Calculations on GeAsSe [Pnna] with PBEsol+D3(BJ) yield a calculated smallest direct gap of 1.573 eV. With PET-OMat-S (machine-learned potential), we obtain for half-Heusler CoZrSb [F-43m] a volume of 18.9 Å³ per atom. Calculations on a tin(II) tungstate(110) slab [I4$_{1}$md] (4.8 Å thick film) with r²SCAN+D3(BJ) yield an electron affinity of 2.74 eV. With PBEsol, we obtain for Pd$_{7}$CdSi$_{4}$ [Cm] (two solute atoms far from each other) (remark: doubtful: the cells may differ in a second way, such as a distortion that only some of them made, so their differences needn't come from the stated change) a density of states within about 0.4 eV of the Fermi level of 0.313 states/eV per atom and an interaction energy of the pair (negative for attraction) of -0.922 eV. Measurements on AlNaK2H6 (Fm-3m) find a = 8.118 Å (cubic elpasolite). Calculations on elpasolite AlNaK$_{2}$H$_{6}$ with PBEsol yield a density of 1.735 g/cm³, a mean distance to the nearest neighbour of 2.031 Å, a lattice constant a of 8.010 Å and a mean distance from K to its 12 nearest neighbours of 2.841 Å. Calculations on P on the O site (1-fold site) in magnesium metavanadate [Amm2] (1 out of 24) with r2SCAN yield a lattice constant a of 5.134 Å, a lattice constant b of 5.426 Å, a lattice constant c of 9.640 Å, a mean distance from the doped site to its nearest neighbour of 2.146 Å and a change in volume per atom of 0.665 %. Calculations on Sc$_{2}$GeSiO$_{7}$ [Cm] with PBEsol (remark: doubtful) yield a hole mass (harmonic mean over directions) of 2.898 m_e. With PW91, we obtain for a rock-salt scandium monoselenide(001) slab [Fm-3m] (21.6 Å thick film) a work function of 3.17 eV. With r²SCAN+D3(BJ)+SOC, we obtain for Hf on the Zr site in TiZr$_{2}$N$_{3}$ [P-3m1] (1 out of 8) (remark: doubtful: it includes the strain energy of another functional's geometry) a substitution energy of 0.05 eV. Calculations on Cu on the Hf site in monoclinic hafnium dioxide [P2$_{1}$/c] (25% Cu doping) with PBEsol+U yield a net spin moment of the cell of 1 μB and a largest spin moment on one atom of 0.327 μB. Calculations on AlLiK$_{8}$P$_{4}$ [C2/m] with PBE yield a calculated gap between filled and empty levels of 0.041 eV. With PBEsol, we obtain for the (010) surface of AlBN2 [Cm] (5.3 Å film) a mean distance to the nearest neighbour of 1.528 Å, a distance between the film's outermost nuclei of 5.757 Å and a shortest distance between two atoms of 1.344 Å. Calculations on Si$_{4}$Ge$_{3}$C [P-43m] with GFN1-xTB (tight binding) yield a density of states within about 0.4 eV of the Fermi level of 0.168 states/eV per atom, a highest zone-centre vibration of the computed cell of 428.4 cm⁻¹ and an energy of mixing from SiGe and SiC in the F-43m structure of 138.2 meV/atom. With SevenNet-l3i5 (machine-learned potential), we obtain for a neutral Sc interstitial in Au$_{3}$Sc [P6$_{3}$/mmc] (24-atom cell, Sc-rich growth conditions) a formation energy of 0.91 eV. Calculations on HgZnTe$_{2}$ [P-4m2] with PBE+D4 yield a highest zone-centre vibration of the computed cell of 173.2 cm⁻¹ and an energy of mixing from HgTe and ZnTe in the F-43m structure of 12.44 meV/atom. Calculations on a L12 ZnPt$_{3}$(111) slab (6.7 Å thick film) with r2SCAN yield a density of states within about 0.2 eV of the Fermi level of 0.907 states/eV per atom. With PBE, we obtain for Cd10SeSTe8 [Pm] (remark: doubtful: it includes the strain energy of another functional's geometry) an energy of mixing from Cd5STe4 and Cd5SeTe4 in the R3m structure of -0.383 meV/atom. Calculations on PbBaN$_{2}$C$_{2}$S$_{2}$Cl$_{2}$ [Pm] with rev-vdW-DF2 yield a mean electron effective mass of 0.83 electron masses. Calculations on a ZnHgSeTe(11-20) slab [R3m] (6.5 Å thick film) with r2SCAN yield an electron affinity of 4.16 eV. With PBEsol, we obtain for a VMnC$_{2}$(11-20) slab [P-6m2] (5.4 Å thick film) (remark: doubtful) a mean distance to the nearest neighbour of 1.908 Å, a distance between the film's outermost nuclei of 3.980 Å and a shortest distance between two atoms of 1.836 Å. Calculations on P on the Ge site in SnGe [F-43m] (12.5% P doping) with PBEsol yield a lattice constant a of 6.112 Å, a mean distance from the doped site to its 4 nearest neighbours of 2.649 Å and a change in volume per atom of 0.159 %. With SevenNet-0 (machine-learned potential), we obtain for ilmenite cadmium metastannate [R-3] a shear modulus (Hill average) of 39.38 GPa, a Young's modulus (Hill average) of 107.5 GPa, an elastic constant C11 of 229.4 GPa, an elastic constant C12 of 126.6 GPa, an elastic constant C13 of 88.92 GPa and an elastic constant C33 of 161.5 GPa. Calculations on the neutral C interstitial in Al$_{6}$Ni$_{3}$CoRu$_{2}$ [Cmmm] (calculated in a cell of 36 atoms) with PBE yield a density of states within about 0.4 eV of the Fermi level of 0.426 states/eV per atom. Calculations on an Al$_{4}$P$_{2}$AsSb(010) slab [Cm] (10.1 Å thick film) with PBE yield an electron affinity of 4.52 eV.